First-principles data

Compound; System; Method; Shortest bond from adsorbate H to surface Pt [Å]
atomic H adsorbed on bare Pt(111); coverage 0.94 per nm²; RPBE; 1.87